Simulation summary

- amorphous In-Ga-Zn-O (In:Ga:Zn = 2:1:1), Zn atom (bonded to 4 O; 3.89 Å from the defect) at an O vacancy (charge 0; the missing O was bonded to 2 In and 1 Ga; nearest metals Ga at 1.6 Å, In at 1.9 Å, In at 2.6 Å, Zn at 2.7 Å and Zn at 2.9 Å): HSE06 on r2SCAN geometries (remark: such values missed their lab check; a learned potential made the glass) quadrupole coupling C_Q of ⁶⁷Zn -26.5 MHz
- amorphous In-Ga-Zn-O (In:Ga:Zn = 1:3:6), Zn atom (bonded to 4 O; 2.38 Å from the defect) at interstitial H (charge +1; as a hydroxyl; nearest metals Ga at 2.4 Å, Zn at 2.4 Å, Ga at 2.6 Å, In at 2.9 Å and Ga at 3.1 Å): HSE06 on r2SCAN geometries (remark: such values missed their lab check; a learned potential made the glass) quadrupole coupling C_Q of ⁶⁷Zn -23.0 MHz